Within r²SCAN+rVV10, the reaction Si-H + H2 → Si-H + H2 of one molecule with one Si-H bond in hydrogenated a-SiCN containing 39 atom % H (Si36N22C28H54 supercell) (at one 1.46 Å bond picked for a low product, with the attacked Si bonded to 1 H and 3 N, and the leaving H to 1 Si, before the molecule comes) (remark: the glass is a bond-switching model) is found to have a Bader charge of the attacked Si of 3.00 e and a Bader charge of the leaving H of -0.70 e.